CaCuP in P63/mmc by PBE0 -> formation energy -0.98 eV per atom